We ran AFQMC on cohesion (with the RPA's size correction) on cubic CsAlO2 in Fd-3m, cubic and found that its AFQMC cohesive energy is 5.30 eV atom⁻¹ and its fraction of the cohesive energy due to electron correlation is 33 %.
When antifluorite Li2Te is calculated with AFQMC on cohesion (with the RPA's size correction), the AFQMC cohesive energy is 3.112 eV atom⁻¹ and the fraction of the cohesive energy due to electron correlation is 32 %. In the lab, it shows a cohesive energy of 2.97 eV per atom (heats of formation).
When orthorhombic SiSe in Pnma, orthorhombic is calculated with AFQMC on cohesion (with the RPA's size correction), the AFQMC cohesive energy is 3.689 eV atom⁻¹ and the fraction of the cohesive energy due to electron correlation is 55 %.
When rhombohedral Ca2BiGaO6 in R3, rhombohedral is calculated with AFQMC on cohesion (with the RPA's size correction), the AFQMC cohesive energy is 4.73 eV atom⁻¹ and the fraction of the cohesive energy due to electron correlation is 45 %.
We ran AFQMC on cohesion (with the RPA's size correction) on monoclinic BaB2S4 in Cc, monoclinic and found that its AFQMC cohesive energy is 4.90 eV atom⁻¹ and its fraction of the cohesive energy due to electron correlation is 33 %.
We ran AFQMC on cohesion (with the RPA's size correction) on trigonal Ca3N2 in P-3m1, trigonal and found that its AFQMC cohesive energy is 3.763 eV atom⁻¹ and its fraction of the cohesive energy due to electron correlation is 51 %.
We ran AFQMC on cohesion (with the RPA's size correction) on cubic Ca3AsN in Pm-3m, cubic and found that its AFQMC cohesive energy is 3.82 eV atom⁻¹ and its fraction of the cohesive energy due to electron correlation is 43 %.
When tetragonal ZnBeGe2N4 in I-4, tetragonal is calculated with AFQMC on cohesion (with the RPA's size correction), the AFQMC cohesive energy is 4.577 eV atom⁻¹ and the fraction of the cohesive energy due to electron correlation is 46 %.
When tetragonal Ca2ZnN2 in I4/mmm, tetragonal is calculated with AFQMC on cohesion (with the RPA's size correction), the AFQMC cohesive energy is 3.718 eV atom⁻¹ and the fraction of the cohesive energy due to electron correlation is 53 %.
When rhombohedral Tl2BaO2 in R-3m, rhombohedral is calculated with AFQMC on cohesion (with the RPA's size correction), the AFQMC cohesive energy is 3.89 eV atom⁻¹ and the fraction of the cohesive energy due to electron correlation is 52.7 %.
We ran AFQMC on cohesion (with the RPA's size correction) on orthorhombic RaSiN2 in Cmce, orthorhombic and found that its AFQMC cohesive energy is 5.248 eV atom⁻¹ and its fraction of the cohesive energy due to electron correlation is 43 %.
When K3Cu3As2 in R-3m is calculated with AFQMC on cohesion (with the RPA's size correction), the AFQMC cohesive energy is 2.781 eV atom⁻¹ and the fraction of the cohesive energy due to electron correlation is 59 %.